Computed values

With r²SCAN, we obtain for Re substituting for Ta in TaCr2 (Fd-3m) (1 in 8) a substitutional energy of 0.7 eV.

Calculations on intermetallic ScTiVIr2 (I-4m2) with r²SCAN yield a density of electronic states g(E) within roughly 0.4 eV on either side of the Fermi level of 0.747 states/eV per atom, a shear modulus (VRH average) of 44.10 GPa, a Hill Young's modulus E_H of 122.1 GPa, a Hill-averaged Poisson ratio of 0.385, a v_L (polycrystal) of 4.883 km s⁻¹ and a transverse elastic wave velocity in the polycrystal of 2.113 km s⁻¹.

Calculations on a neutral Co vacancy (14-fold site) in RuCo2Ni3Al6 (I4mm) (24-atom cell) with GAM yield a density of electronic states g(E) within roughly 0.4 eV on either side of the Fermi level of 0.454 states/eV per atom, a spin polarization P close to the Fermi level of -9.40 %, a total spin moment m_s of the cell of 2.526 Bohr magnetons and a largest single-site spin moment (m_max) of 0.916 Bohr magnetons.

With PET-MAD-S 1.6 (machine-learned potential), we obtain for a (11-20)-oriented surface of lanthanum yttrium sulfide LaYS2 (R-3m) (3.9 Å film) a surface energy per unit area of 1.2 J m⁻².

Calculations on a (010) film of strontium zinc oxide Sr2Zn3O5 (about 8 Å thick (on the ordered crystal's own axes), with Mg for the outermost Zn) with vdW-DF3-opt1 yield a CBM depth below vacuum of 2.7 eV.

Calculations on GeS2Se2Si (P2_1) with rev-vdW-DF2 yield a volume of 25 Å^3/atom.

Calculations on the point defect N_O (next to 1 Ge) in GeO8SiU2 (I-4) (12.5% N) with PBEsol+SOC (remark: doubtful: the moment doesn't fit the electron count, so bands are partly filled on this k-mesh) yield a total spin moment m_s of the cell of 2.39 Bohr magnetons, a largest single-site spin moment (m_max) of 1.256 Bohr magnetons and a magnitude of the largest atomic orbital magnetic moment of 1.724 Bohr magnetons.

With LDA, we obtain for GaGe10Si6Sn7 (P1) (middle pair) (remark: doubtful: it includes the strain energy of another functional's geometry) a pair interaction energy (negative = attractive) of 0.143 eV.

Calculations on Al5AsPSb3 (R3m) with MACE-MPA-0 (machine-learned potential) yield a volume of 26 Å^3/atom.

Calculations on the point defect Ag_Fe in lithium lanthanum iron oxide LiLa2FeO6 (R-3) (1 in 4) with r²SCAN (remark: not the ground state) yield a total spin moment m_s of the cell of 9 Bohr magnetons and a largest single-site spin moment (m_max) of 2.466 Bohr magnetons.

Calculations on Zr substituting for In in ZnInAlTe4 (I-4) (1 in 5) with PBEsol+SOC yield a total spin moment m_s of the cell of 0.922 Bohr magnetons, a largest single-site spin moment (m_max) of 0.508 Bohr magnetons and a magnitude of the largest atomic orbital magnetic moment of 0.012 Bohr magnetons.

With PBEsol, we obtain for the (100) surface of Sc4AsS3 (I4/mmm) (13.1 Å film) an electron work function of 3.2 eV.

Calculations on a sheet of hafnium tin sulfide Hf2SnS6 (P-31m) (2 layers) with TM yield a calculated band gap of 1.0 eV.

Calculations on the neutral point defect V_Co in a sheet of CoCl3 (cobalt trichloride) (32-atom cell) with HISS (remark: doubtful) yield an ionization potential (IP) of 7.9 eV.

Calculations on Ti4AlSiN2 (P-6m2) with PET-MAD-S 1.6 (machine-learned potential) yield an elastic stiffness c44 of 146.6 GPa, a Hill-averaged Poisson ratio of 0.201, a v_L (polycrystal) of 8.299 km s⁻¹, a transverse elastic wave velocity in the polycrystal of 5.077 km s⁻¹ and a Debye temperature from elastic wave velocities of 713.9 K.

With r²SCAN, we obtain for intermetallic Sc4RuZn (P4/mmm) an a-axis length of 3.263 Å and a cell length c of 11.45 Å.